Simulation summary

orthorhombic neodymium gallate by r²SCAN -> ΔEf -2.9 eV/atom